Computed values

Task: estimate the MS0 result for TiMnTe4 (C2/m) (remark: doubtful: it includes the strain energy of another functional's geometry).
Answer: E_form -0.52 eV/atom

Task: estimate the PET-OMat-S (machine-learned potential) result for In2Sn (Fm-3m) (in the unit cell of In2Ge) (remark: without LO-TO splitting).
Answer: highest Γ-point phonon frequency 142 cm-1

Q: What does GGA-PBEsol give for CaWO4 (I41/a) (uniaxially strained by -1.5% along [001])?
A: The theoretical direct band gap is 4.027 eV.

Task: estimate the MACE-MPA-0 (machine-learned potential) result for LaSeO (Cmce).
Answer: softest optical mode frequency at q = 0 (negative if unstable) 56.27 cm-1